Simulation summary

Formula  Case  Functional  Remark  Result
Σ3 (55-1)/(117)[1-10] asymmetric tilt grain boundary in fluorite CoSi2  -  PBEsol  not checked against measurements; may include another fault beside the boundary; a lower structure may exist; may depend on the cell's size  work of separation 3.42 J/m²
the bcc W(001) / 8.3 C atoms per nm² / bcc W(001) junction  listed from the bottom up, close-packed rows parallel  PBEsol  the same calculation in r2SCAN missed its lab check; an idealized interface  work of separation (at the weakest cut) 5.02 J/m²
Σ67 (776)[1-10] symmetric tilt grain boundary in bcc Mo  -  RPBE  not checked against measurements  work of separation 3.77 J/m²
Σ = 59 (7-13) symmetric tilt grain boundary about the [11-2] axis in fcc Cu  -  PBEsol  not checked against measurements  work of separation 2.93 J/m²
fcc Rh Σ3 (11-1)/(-1-15) [1-10] asymmetric tilt grain boundary  -  r²SCAN  not checked against measurements  work of separation 3.72 J/m²
Σ3 (0001) twin boundary in corundum Al2O3  -  HSE06  not checked against measurements  work of separation 2.78 J/m²
bcc Ta Σ33(714)[11-2] STGB  -  PBEsol  not checked against measurements; may depend on the cell's size  work of separation 4.25 J/m²
Σ29 (423)[11-2] symmetrical tilt grain boundary in face-centered cubic iridium  -  r²SCAN  not checked against measurements  work of separation 4.34 J/m²
(-212) twin boundary in monoclinic HfO2  -  r²SCAN  not checked against measurements; the cut leaves faces that lie above the crystal's plain ones; may depend on the cell's size  work of separation 2.01 J/m²
[1-100](11-23) STGB of hcp Hf  -  RPBE  not checked against measurements; the boundary is a wide layer  work of separation 2.85 J/m²
Σ77 (645)[11-2] symmetric tilt grain boundary in CsCl-type RhAl  -  PBEsol  not checked against measurements  work of separation 3.30 J/m²
Σ83 (119)[1-10] symmetric tilt grain boundary in rock-salt HfN  -  PBEsol  not checked against measurements; the cut leaves faces that lie above the crystal's plain ones; may depend on the cell's size  work of separation 2.38 J/m²
fcc Al Σ3 (7 7 -11)/(-5 -5 13) [1-10] asymmetric tilt grain boundary  -  RPBE  not checked against measurements  work of separation 1.36 J/m²
hcp Ru(0001) / 7.2 N atoms per nm² / CsCl-type RuAl(110) junction  bottom-to-top order, commensurate at 15:8 surface unit cells, ≤2% strain, close-packed directions aligned  PBEsol  the same calculation in r2SCAN missed its lab check; an idealized interface; a lower structure may exist  work of separation (at the weakest cut) 3.45 J/m²
Σ5 (001) twist grain boundary in rock-salt TiC  -  RPBE  not checked against measurements  work of separation 1.20 J/m²
Σ5 (001) twist grain boundary in diamond-cubic Ge  -  HSE06  not checked against measurements  work of separation 1.59 J/m²
Σ13 (320)[001] symmetric tilt grain boundary in β-Sn  -  PBEsol  not checked against measurements; may depend on the cell's size  work of separation 0.94 J/m²
[1-100](11-24) STGB of hcp Os  -  RPBE  not checked against measurements  work of separation 5.03 J/m²
Σ = 13 (510)[001] symmetrical tilt boundary in CsCl-type IrAl  -  PBEsol  not checked against measurements; the work of separation may be too high; may not be converged  work of separation 4.16 J/m²
Σ43 (556)[1-10] symmetric tilt grain boundary in bcc Nb  -  PBEsol  not checked against measurements; a lower structure may exist  work of separation 3.93 J/m²
Σ = 13 (510)[001] symmetrical tilt boundary in CsCl-type NiAl  -  r²SCAN  not checked against measurements  work of separation 3.69 J/m²
[1-100](11-25) STGB of hcp Re  -  RPBE  not checked against measurements  work of separation 4.65 J/m²
(20-21) twin boundary in TaN of WC structure type  -  RPBE  not checked against measurements; a lower structure may exist  work of separation 3.13 J/m²
(30-35) twin boundary in MoP of WC structure type  -  RPBE  not checked against measurements  work of separation 2.91 J/m²